With PBE0-D3(BJ) on r2SCAN+rVV10 geometries, we obtain for one He atom in fluorosilicate glass (SiOF) with 7 atomic percent fluorine (model composition Si36F8O68) (passing through the bottleneck of one cell (ring of 9 Si and 9 O), centred 1.73 Å from the nearest atom of the undeformed glass, tightest contact He to F at 2.23 Å) (remark: not checked against measurements; the glass is a bond-switching model) a percolation barrier for permeation through the glass, measured from the free gas of 0.28 eV and a migration barrier from the lowest-energy site to the highest saddle point on the most favorable path through the glass of 0.33 eV. With r2SCAN+rVV10 with HSE06 band edges, we obtain for H_i in α-arsenic selenide (remark: a lower state may be missing) a maximum stable charge state, q_max of 1 e and a lower end of the stable charge-state range of -1 e.